First-principles data

Task: estimate the MGGAC result for monoclinic Rb2LuSbTe4 [P2/m] (remark: doubtful).
Answer: electron effective mass 0.27 m_e

Q: What does GGA-PBEsol give for MgZn4Te5 [I-4m2]?
A: The electron effective mass is 0.10 m_e.

Task: estimate the GGA-PBEsol result for rhombohedral CaZn3S2Se2 [R3m].
Answer: electron effective mass 0.16 m_e

Q: What does r2SCAN meta-GGA give for AgZnAlSe3 [Cm]?
A: The electron effective mass is 0.15 m_e.

Task: estimate the r2SCAN meta-GGA result for rhombohedral B3Al2As4Sb [R3m].
Answer: electron effective mass 0.23 m_e

Q: What does GGA-PBEsol give for tetragonal NaCaAsO4 [I-4]?
A: The electron effective mass is 0.54 m_e.

Task: estimate the SCAN result for hexagonal RbIrTe2 [P63/mmc].
Answer: electron effective mass 0.25 m_e

Task: estimate the rVV10 result for rhombohedral Ca2GeI6 [R-3m].
Answer: electron effective mass 0.36 m_e

Task: estimate the mBJ result for tetragonal K2Li2SeTe [P4mm].
Answer: electron effective mass 0.38 m_e

Task: estimate the r2SCAN meta-GGA result for orthorhombic SrYAuSTe2 [Cmcm] (remark: doubtful).
Answer: electron effective mass 0.34 m_e

Task: estimate the mBEEF result for cubic Cd3Te2Cl2 [I213].
Answer: electron effective mass 0.23 m_e

Task: estimate the r2SCAN meta-GGA result for tetragonal Mg2CdZn2O5 [I-4m2].
Answer: electron effective mass 0.27 m_e

Task: estimate the GGA-PBEsol result for tetragonal Sr2Ca2Sb2S [I4/mmm].
Answer: electron effective mass 0.24 m_e

Task: estimate the optPBE-vdW result for triclinic Si2Sb2TeSe5 [P1].
Answer: electron effective mass 0.15 m_e

Q: What does HSE06 hybrid DFT give for rhombohedral KIrSe2 [R3m]?
A: The electron effective mass is 0.33 m_e.

Task: estimate the r²SCAN+D4 result for tetragonal Cs2TeI4 [I4/mmm].
Answer: electron effective mass 0.56 m_e

Q: What does PBEsol+D3 give for monoclinic Rb4AuHCl2 [P2/m]?
A: The electron effective mass is 0.46 m_e.

Q: What does GGA-PBEsol give for rhombohedral CsKH2 [R3m]?
A: The electron effective mass is 0.44 m_e.

Q: What does r2SCAN meta-GGA give for orthorhombic SrCa2O3 [Immm]?
A: The electron effective mass is 0.41 m_e.

Task: estimate the GGA-PBEsol result for Sr2ZrSnO6 [Pm].
Answer: electron effective mass 0.52 m_e

Task: estimate the r2SCAN meta-GGA result for cubic Sc4Pt4BiSb3 [P-43m].
Answer: electron effective mass 0.12 m_e

Q: What does mBJ give for ScAuO2 [R-3m]?
A: The electron effective mass is 0.67 m_e.

Q: What does mTASK give for cubic Rb2HgSe [Fm-3m]?
A: The electron effective mass is 0.47 m_e.

Task: estimate the r2SCAN meta-GGA result for tetragonal PbCu2O2 [I41/amd].
Answer: electron effective mass 0.37 m_e

Q: What does optB88-vdW give for monoclinic Cs2Zn2AsP [C2/m]?
A: The electron effective mass is 0.07 m_e.

Q: What does GGA-PBEsol give for hexagonal NaGeP [P63mc]?
A: The electron effective mass is 0.26 m_e.

Task: estimate the GGA-PBEsol result for rhombohedral Pb4CdTe5 [R-3m].
Answer: electron effective mass 0.13 m_e

Q: What does GGA-PBEsol give for rhombohedral BeZn4S2Se3 [R3m]?
A: The electron effective mass is 0.15 m_e.

Task: estimate the BEEF-vdW result for monoclinic MgAs2P2 [P21/c] (remark: doubtful: the gap is so narrow that the bands may be inverted).
Answer: electron effective mass 0.38 m_e

Q: What does GAM give for Sc2Se3 [C2/m] (remark: doubtful)?
A: The electron effective mass is 0.98 m_e.

Task: estimate the r2SCAN meta-GGA result for RbTlGeCl5Br [Imm2].
Answer: electron effective mass 0.49 m_e

Q: What does DFT-LDA give for orthorhombic SnZn3Se2Te2 [Amm2]?
A: The electron effective mass is 0.31 m_e.